Calculated properties

When Ca-doped antipolar orthorhombic Pbca HfO2 with 3.12% Ca on the cation sites and 1.56% charge-compensating O vacancies on the O sites (polar-phase (111) in-plane lattice, ε∥ = +1%, this phase in its lowest-energy epitaxial orientation, single quasirandom Hf31CaO63 supercell) is calculated with GGA-PBEsol (remark: not checked against measurements), the energy relative to the polar Pca21 film is -9.7 meV per formula unit.
We ran PBE0-D3(BJ) on r2SCAN+rVV10 geometries on the reaction Hf-O + H2O → Hf-OH + H-O of one molecule with one Hf-O bond in a-Hf2Si2O5N2 (attack on the Hf of an HfO6 unit at one 2.21 Å bond chosen for a low saddle point, leaving O shared by 3 Hf at 99° and 137° to that bond) (remark: barely checked against measurements; a learned potential made the glass; other bonds change too; probably about 0.2 eV too low, to judge by coupled cluster on molecules; the search is unsure in glasses with a metal; the attacked bond doesn't fully break) and found that its transition-state energy (relative to the free gas and the empty glass) is -0.84 eV and its activation barrier (from the molecule's lowest state beside the bond) is 0.83 eV.
We ran RPBE//r2SCAN+rVV10 on initially pristine α-Al2O3(0001) with HCl adsorbed at 15.3 nm⁻² (surface area of 1.37 nm² per cell) (remark: a rebuilt layer, which a real surface needn't reach) and found that its shift of the vacuum level from the unmodified surface (against the potential deep in the slab) is 2.80 eV.
When a C atom (in C2H4; bonded to 2 H and C, and to O of the surface) of reacted C2H4 (inserted into a surface Si-O bond) on SiO2 (amorphous, dried, strained and exposed Si, free OH: 1.4/nm²) (adsorbed at a surface density of 0.69 × 10¹⁴ per cm²) is calculated with r2SCAN+rVV10 (remark: one small patch, and a learned potential made the glass; the surface is metastable, as it has a lower form; other products may be lower), the bond length C-H is 1.09 Å, the bond length C-C is 1.52 Å, the bond length C-O (to the surface) is 1.44 Å and the height above the adsorbate-free surface's top heavy atom is -0.6 Å.
When the gas-phase reaction BiCl2(NMe2) → BiCl2 + NMe2 is calculated with a collision-limit estimate on r2SCAN-D4//PBE0-D3(BJ) (remark: not checked against measurements), the log10 of an upper bound on the high-pressure rate constant in s⁻¹ (200 °C) is 0.5, the log10 of an upper bound on the high-pressure rate constant in s⁻¹ (300 °C) is 3.7 and the log10 of an upper bound on the high-pressure rate constant in s⁻¹ (400 °C) is 6.0.
When an extra Se atom on the surface of free-standing puckered monolayer SnSe is calculated with HSE06 (remark: one charge is never the lowest in HSE06 (negative U); such values missed their lab check), the transition level above valence band (0/-1) is 1.13 eV, the transition level below conduction band (0/-1) is 0.47 eV, the transition level relative to the vacuum level (0/-1) is -3.64 eV, the transition level above valence band (-1/-2) is 1.04 eV, the transition level below conduction band (-1/-2) is 0.56 eV and the transition level relative to the vacuum level (-1/-2) is -3.73 eV.
We ran r²SCAN on charge-compensated Ba-doped tetragonal HfO2 (P42/nmc) with Ba on 3.12% of cation sites and vacancies on 1.56% of O sites (polar-phase (111) in-plane lattice, ε∥ = -3%, this phase in its lowest-energy epitaxial orientation, single quasirandom Hf31BaO63 supercell) (remark: the same calculation in r2SCAN+rVV10 missed its lab check; the tetragonal cell is distorted, and is tetragonal only on average) and found that its mean static permittivity (at fixed strain) is 26.7, its static permittivity normal to the film (at fixed strain, with its fourfold axis at about 55° to the film's normal) is 30.8, its lowest principal static permittivity (at fixed strain) is 20.0, its middle principal static permittivity (at fixed strain) is 28.4 and its highest principal static permittivity (at fixed strain) is 31.6.
When Nd-doped orthorhombic Pbcn HfO2 with 6.25% of cation sites doped and charge-compensating O vacancies on 1.56% of O sites (no applied stress, one SQS realization with cell contents Hf30Nd2O63) is calculated with r2SCAN+rVV10 (remark: not checked against measurements), the shortest edge of the pseudocubic cell is 4.968 Å, the middle edge of the pseudocubic cell is 5.208 Å and the longest edge of the pseudocubic cell is 5.649 Å.
We ran HSE06 on an O vacancy with added 2 F near the interface of orthorhombic Hf0.5Zr0.5O2(100) on amorphous SiO2 (in orthorhombic Hf0.5Zr0.5O2, 0.7 Å from interface 1) (remark: one site in one model) and found that its net spin moment (charge state 0) is 0.00 μB.
When an N atom (in C2H6N; bonded to 2 C, and to 2 Rh of the surface) of the adsorbed product of the step Hf(NMe2)4 → Hf(NMe2)3* + NMe2* on bare Rh(111) (coverage 1.01 per nm²) is calculated with RPBE ΔSCF on r2SCAN+rVV10 geometries (remark: not checked against measurements; the product may have lower forms), the core-level N 1s binding-energy shift (relative to N bonded to 2 C and Hf in gaseous Hf(NMe2)4, after adding the adsorbate-free surface's work function) is 0.55 eV.
When the splitting of the cyclic adsorbate CH2CHCHCHCHCH into adsorbed C6H6 and one hydrogen adatom on the (0001) face of cobalt is calculated with harmonic transition-state theory on rev-vdW-DF2 (remark: this method missed its lab check on barriers), the log10 of the forward rate constant in s⁻¹ (200 °C) is 10.5, the log10 of the forward rate constant in s⁻¹ (300 °C) is 11.0, the log10 of the forward rate constant in s⁻¹ (400 °C) is 11.4 and the log10 of the backward rate constant in s⁻¹ (300 °C, per site at unit coverages) is 4.0.
We ran r²SCAN on a Ga atom (bonded to 4 O; 2.77 Å from the defect) at an O vacancy holding two H (charge 0; as two H on metals; the missing O was bonded to 1 In and 2 Ga; nearest metals Ga at 1.9 Å, Ga at 2.0 Å, In at 2.3 Å, In at 3.2 Å and Ga at 3.2 Å) in amorphous In-Ga-O with In:Ga = 3:1 (remark: such values missed their lab check; a learned potential made the glass) and found that its quadrupole coupling C_Q of ⁷¹Ga is 20.6 MHz and its field-gradient asymmetry η is 0.60.
We ran r2SCAN+rVV10 on the reaction In (second layer) + Si (top layer) → In (top layer) + Si (second layer) (direct exchange between the top two layers; the two bonded atoms swap places directly, with no adatom or vacancy to help) on clean Si(001)-(2×1) under −1.5% biaxial strain (A = 2.29 nm² per surface cell) (remark: not checked against measurements; the surface rearranged as it relaxed) and found that its activation barrier is 0.87 eV.
We ran r2SCAN-D4//ωB97X-D3(BJ) on the gas-phase dissociative electron attachment e⁻ + AuMe(CO) → Au(CO)⁻ + CH3 (remark: not checked against measurements) and found that its thermochemical threshold energy at 0 K is 1.80 eV.
When the gas-phase dissociation BCl3(AsH3)⁺ (in loosely held pieces) → BCl3⁺ + AsH3 is calculated with ωB97M-V//ωB97X-D3(BJ) (remark: not checked against measurements; DFT may falsely share the charge between the ion's pieces), the dissociation energy at 0 K is 2.23 eV.
When a C dangling bond (backed by three Si, a C adatom over a second-layer C) with added H near the interface of SiO2 on the polar faces of 4H-SiC (model 2) (0.4 Å into the amorphous SiO2 from interface 1, the Si face, (0001), of 4H-SiC against SiO2) is calculated with HSE06 (remark: one site in one model; the defect moves or rebonds away from this site), the net spin moment (charge state +2) is 0.00 μB.